CoIrZnGe (space group F-43m, no. 216)
functional: r²SCAN
nearest neighbours (Co–Ge): 2.56 Å
nearest neighbours (Co–Zn): 2.56 Å
nearest neighbours (Ir–Zn): 2.56 Å

La3Co3Zn (space group Cmcm)
functional: r²SCAN
nearest neighbours (Co–Co): 2.33 Å
nearest neighbours (Co–Zn): 2.53 Å
nearest neighbours (La–Co): 2.91 Å